First-principles data

Within r2SCAN+U, O9Ti2V4 (space group P-3c1, #165) is found to have an electron DOS effective mass of 13 m₀, a NC (300 K) of 1.1e+21 cm^-3, an energy distance to the next-lowest conduction band with the same spin orientation of 0.00 eV, a mh* of 3.6 m₀, a valence-band density-of-states effective mass of 4.1 m₀ and an effective density of states in the valence band at 300 K of 2.1e+20 cm^-3.
NaNbO3 (sodium metaniobate) (space group Pmn21, #31) was studied in DFT (r2SCAN), where its electron DOS effective mass equals 0.78 m₀, its NC (300 K) equals 1.7e+19 cm^-3, its energy separation between the two lowest conduction bands equals 0.18 eV, its mh* equals 3.6 m₀, its valence-band density-of-states effective mass equals 6.5 m₀ and its effective density of states in the valence band at 300 K equals 4.1e+20 cm^-3.